When Sb2OSe2 (#12) is calculated with r²SCAN+rVV10, the square root of the per-axis mean-square displacement (MSD) of Sb at 298 K is 0.122 Å, the square root of the per-axis mean-square displacement (MSD) of O at 298 K is 0.116 Å and the square root of the per-axis mean-square displacement (MSD) of Se at 298 K is 0.110 Å. When Ag2Al2Te3S (C2) is calculated with r²SCAN+rVV10, the square root of the per-axis mean-square displacement (MSD) of Ag at 298 K is 0.173 Å, the square root of the per-axis mean-square displacement (MSD) of Al at 298 K is 0.115 Å, the square root of the per-axis mean-square displacement (MSD) of Te at 298 K is 0.121 Å and the square root of the per-axis mean-square displacement (MSD) of S at 298 K is 0.120 Å. When Ba2BiInSe5 (#36) is calculated with r²SCAN+rVV10, the square root of the per-axis mean-square displacement (MSD) of Ba at 298 K is 0.111 Å, the square root of the per-axis mean-square displacement (MSD) of Bi at 298 K is 0.109 Å, the square root of the per-axis mean-square displacement (MSD) of In at 298 K is 0.112 Å and the square root of the per-axis mean-square displacement (MSD) of Se at 298 K is 0.110 Å. We ran r2SCAN on BaTiTeO6 (#149) and found that its square root of the per-axis mean-square displacement (MSD) of Ba at 298 K is 0.098 Å, its square root of the per-axis mean-square displacement (MSD) of Ti at 298 K is 0.082 Å, its square root of the per-axis mean-square displacement (MSD) of Te at 298 K is 0.070 Å and its square root of the per-axis mean-square displacement (MSD) of O at 298 K is 0.095 Å. When Ba2Cu2O5 (Pna21) is calculated with r2SCAN, the square root of the per-axis mean-square displacement (MSD) of Ba at 298 K is 0.105 Å, the square root of the per-axis mean-square displacement (MSD) of Cu at 298 K is 0.091 Å and the square root of the per-axis mean-square displacement (MSD) of O at 298 K is 0.112 Å. When DyCrO4 (I4122) is calculated with r²SCAN+U, the square root of the per-axis mean-square displacement (MSD) of Dy at 298 K is 0.068 Å, the square root of the per-axis mean-square displacement (MSD) of Cr at 298 K is 0.066 Å and the square root of the per-axis mean-square displacement (MSD) of O at 298 K is 0.095 Å. When ZnTiNb2O8 (#3) is calculated with r2SCAN, the square root of the per-axis mean-square displacement (MSD) of Zn at 298 K is 0.090 Å, the square root of the per-axis mean-square displacement (MSD) of Ti at 298 K is 0.076 Å, the square root of the per-axis mean-square displacement (MSD) of Nb at 298 K is 0.066 Å and the square root of the per-axis mean-square displacement (MSD) of O at 298 K is 0.078 Å. When platinum(IV) sulfate (#12) is calculated with r²SCAN+rVV10, the square root of the per-axis mean-square displacement (MSD) of Pt at 298 K is 0.098 Å, the square root of the per-axis mean-square displacement (MSD) of S at 298 K is 0.108 Å and the square root of the per-axis mean-square displacement (MSD) of O at 298 K is 0.126 Å. When BaCu(TeO3)2 (#15) is calculated with r2SCAN, the square root of the per-axis mean-square displacement (MSD) of Cu at 298 K is 0.108 Å and the square root of the per-axis mean-square displacement (MSD) of Te at 298 K is 0.105 Å. We ran r2SCAN on CuAl3Se5 (#1) and found that its square root of the per-axis mean-square displacement (MSD) of Cu at 298 K is 0.134 Å, its square root of the per-axis mean-square displacement (MSD) of Al at 298 K is 0.099 Å and its square root of the per-axis mean-square displacement (MSD) of Se at 298 K is 0.099 Å. We ran r²SCAN+rVV10 on AgSn2As3 (#9) and found that its square root of the per-axis mean-square displacement (MSD) of Ag at 298 K is 0.153 Å, its square root of the per-axis mean-square displacement (MSD) of Sn at 298 K is 0.112 Å and its square root of the per-axis mean-square displacement (MSD) of As at 298 K is 0.116 Å. When AgBS2 (#4) is calculated with r2SCAN, the square root of the per-axis mean-square displacement (MSD) of Ag at 298 K is 0.187 Å, the square root of the per-axis mean-square displacement (MSD) of B at 298 K is 0.120 Å and the square root of the per-axis mean-square displacement (MSD) of S at 298 K is 0.139 Å.